splitting of the germanium–hydrogen bond of Ge(SiH₃)₃–H (a cluster mimicking SiGe) by the OH⁻ anion in water, direct reaction in 1 M etchant without forming an adduct, 3 extra explicit solvent waters / ωB97M-V/SMD//B3LYP-D4 (remark: this method missed its lab check) / reactant-complex free energy at 25 °C, referenced to the free reactants 34.5 kJ/mol / Gibbs energy of the transition state relative to the separated reactants (2 Ge-O bonds form, Ge-H breaks and H transfer, 25 °C) 125.5 kJ/mol / Gibbs free energy of the product complex relative to the separated reactants at 25 °C 30.9 kJ/mol
underdense amorphous InGaZnO₄ of density 5.53 g/cm³, Zn atom (bonded to 4 O; 3.15 Å from the defect) at an O vacancy holding one H (charge -1; as H on metal; the missing O was bonded to 2 In and 1 Zn; nearest metals In at 2.0 Å, In at 2.1 Å, Zn at 2.7 Å, Zn at 3.5 Å and In at 3.6 Å) / r²SCAN (remark: not checked against measurements; a learned potential made the glass; it may ionize in a larger cell; metals trap two of the electrons, and in HSE06 such forms are almost never as stable as charge +1; without the cell's charged background, about 0.2 eV higher per unit of positive charge; with the core hole its sign may differ) / initial-state Zn 1s core-level binding energy shift relative to the Zn average in the defect-free film -0.19 eV / initial-state Zn 1s core-level binding energy shift relative to the same atom in the defect-free structure 0.14 eV
monoclinic HfO2 [P21/c], interstitial F next to interstitial H, charge +1, C1 symmetry, local vibrational mode: the 2nd highest of 3, a bend or wag of H across its bond to O / r²SCAN / ¹⁶O → ¹⁸O isotope shift of the harmonic frequency for an O atom 0.97 Å from the defect H atom -4.7 cm⁻¹
gas-phase ion-pair process e⁻ + IrF₃(OH) → IrF₃⁺ + OH⁻ + e⁻ / ωB97M-V//ωB97X-D3(BJ) (remark: not checked against measurements; includes a large, rough spin-orbit shift; a ground state's spin is unsure) / thermodynamic energy threshold E_thr at 0 K 12.26 eV
bare molybdenum(110), reaction SiH2(NEt2)2 → SiH(NEt2)2* + H* (SiH2(NEt2)2 = bis(diethylamino)silane) at a full inhibitor layer of aniline (bound by aniline → C6H6N* + ½ H2; 2.6 per nm²), 1.54 nm² supercell, gas pressure 10 Pa / transition-state theory on optB88-vdW//r²SCAN+rVV10 (remark: not checked against measurements; with estimated vibrations) / log10[k(250 °C)/s⁻¹] for the adsorbed precursor state reacting -4.9
reaction Ru(acac)2(CO)2* → Ru(acac)2(CO)* + CO* on Ru(0001) precovered with 5.0 H per nm², 1.59 nm² cell, acac: acetylacetonate / rev-vdW-DF2 (remark: the search may have missed a lower arrangement of the layer) / breaking Ru-C bond distance at the TS 2.43 Å / ν‡ (magnitude of the imaginary frequency, fixed slab) 83 cm⁻¹ / net Bader charge of the adsorbate at the transition state -1.02 e / ZPE correction to Ea,fwd 0.00 eV
GaAs [F4̄3m, cubic], [100] tensile test at a constant confining pressure of 8 GPa, other stresses relaxed, stress and strain measured from the hydrostatically compressed state / r²SCAN / stiffness of the softest long-wavelength acoustic mode at a tensile strain of 17.5% 7.0 GPa / stiffness of the softest long-wavelength acoustic mode at a tensile strain of 25% -0.1 GPa
gaseous Ga(SiCl3)Cl2⁻, doublet, anion of: dichloro(trichlorosilyl)gallium / ωB97X-D3(BJ) / Ga–Si distance 2.434 Å / gallium–chlorine distance (centre to ligand) 2.241 Å / ∠Cl–Ga–Cl 108 deg / angle subtended at Ga by Cl and Si 106 deg